crystal	space group	system	method	remark	result
fluorinated m-ZrO2(001) (7.5 bridging F nm⁻²)	-	recoil ejection of ZrF2 from the surface, one trajectory at a recoil energy of 13.88 eV, collective outward-normal kick to ZrF2 including bridging ligands, 4 Zr-O and 2 F-Zr surface bonds, Zr 1.14 Å below the highest atom, 1.07 nm² cell, 0 K, departing species defined as the kicked atoms and any ligands hanging on them, excluding any that split off	r²SCAN molecular dynamics	-	kinetic energy of the departing fragment along the normal (at 134.03 fs) 1.46 eV; kinetic energy of the departing fragment along the normal (at 167.03 fs) 1.12 eV; kinetic energy of the departing fragment along the normal (at 203.03 fs) 1.06 eV; kinetic energy of the departing fragment along the normal (at 242.03 fs) 0.97 eV
HfO2	Pca21	Si on Hf's site next to Si on Hf's site, charge -1, spin 1/2, about C1 symmetry, nucleus: O with 3 Hf at 2.07 to 2.12 Å, 2.85 Å from the atom with the most spin	HSE06	this charge is never the stable one; the electron may be partly the host's own	net p spin on the atom (in its PAW sphere) 0.032 electrons
α-Al2O3	-	substitutional C impurity at the O site, 1×10^20 uncharged defects per cm³, each with 2 unpaired electrons, mean over directions	r²SCAN + T-matrix and Boltzmann transport	this method missed its lab check; leaves out scattering by the defect's spin or reorientation	reduction of the lattice thermal conductivity at 300 K 6.3 %; added thermal resistivity at 300 K 1.7 m K/kW
amorphous In-Ga-Zn oxide (In:Ga:Zn = 3:2:1)	-	Zn atom (bonded to 5 O; 3.85 Å from the defect) at interstitial H (charge -1; as H on metal; nearest metals Zn at 1.6 Å, In at 1.9 Å, In at 2.8 Å, Ga at 3.1 Å and In at 3.4 Å)	r²SCAN	such values missed their lab check; a learned potential made the glass; usually not the lowest form at this charge; includes a lasting rearrangement of the glass	quadrupole coupling C_Q of ⁶⁷Zn -11.5 MHz; field-gradient asymmetry η 0.17